First-principles data

| Formula | Space group | System | Theory | Remark | Result |
|---|---|---|---|---|---|
| LaF2I | R-3m, No. 166 | - | PBE0-1/3 | - | calculated maximum bandgap in the neighbourhood of the Fermi energy 6.140 eV; calculated energy of the lowest unoccupied state relative to the highest occupied state 6.140 eV |
| Ca3LaTi4O12 | Pm, No. 6 | vanadium dopant on a Ti site (site 2 of 2), on 1 of 8 sublattice sites | HSE06 | - | density of electronic states g(E) within roughly 0.4 eV on either side of the Fermi level 0.108 states/eV per atom; spin polarization near the Fermi level 41.91 %; total magnetic moment per cell 2.966 μ_B; max. atomic spin moment m_s 1.589 μ_B |
| Np2TaRh9 | P-3m1 | - | PBEsol+SOC | - | density of electronic states g(E) within roughly 0.4 eV on either side of the Fermi level 1.506 states/eV per atom; max. atomic spin moment m_s 1.629 μ_B; largest orbital moment magnitude on any atom 1.808 μ_B; mixing energy relative to NpRh3 and TaRh3 in the Pm-3m structure 12.70 meV/atom |
| Rh6CuAl5 | C2/m, No. 12 | Cu_Rh× defect (next to 6 Al and 2 Cu), 36 atoms per supercell | r²SCAN | - | mean radial shift ⟨Δr⟩ of the defect's first neighbours (negative if inward) 0.015 angstrom; largest atomic shift in the host crystal 0.077 angstrom |
| PbSnO3 | R-3 | Bi substituting for Sn, 1 in 8 | MACE-MPA-0 (machine-learned potential) | doubtful: it relaxed to a cell whose proportions differ from the given one's by over 8% | substitution energy 2.22 eV |
| Fe2Pt5Pd5 | C2/m, No. 12 | - | PBEsol | - | unit cell dimension a 11.55 angstrom; b lattice parameter 3.839 angstrom; lattice parameter c 8.655 angstrom |
| MgRh6SiAs3 | P-6m2, No. 187 | - | PBEsol | - | compression modulus 204 GPa |
| TiSn3S8 | P2/m, No. 10 | 2D form, 2L | TASK | - | IP 6.90 eV |